First-principles data

LiTaS₃ [#62] (+3% biaxial strain in the (010) plane) was studied in PET-OMAD-S (machine-learned potential) (remark: doubtful: the cell's symmetry or starting geometry may have kept it from a lower structure), where its energy relative to the unstrained cell equals 24.54 meV/atom and its mean in-plane stress, positive in tension equals -0.559 GPa. Ca₂PbBiO₆ [#146] (-1.5% biaxial strain in the (10-10) plane) was studied in MACE-MPA-0 (machine-learned potential), where its energy relative to the unstrained cell equals 3.242 meV/atom and its mean in-plane stress, positive in tension equals -2.338 GPa. Ga2B2P3Sb [R3m] (+3% biaxial strain in the (0001) plane) was studied in DFT (PBEsol), where its energy relative to the unstrained cell equals 20.86 meV/atom and its mean in-plane stress, positive in tension equals 6.128 GPa. Within DFT (PBEsol), W [#223] (+1% uniaxial strain along [111]) is found to have an energy relative to the unstrained cell of 1.321 meV/atom and a uniaxial stress, positive in tension of 2.908 GPa.